[r2SCAN+rVV10] Ca-Y compound Ca8Y (space group I4/mmm): ρ = 1.83 g/cm3, E_hull (compound itself excluded from the hull) = 53 meV per atom, E_coh = 2.40 eV per atom, DOS(EF) = 1.16 per eV per atom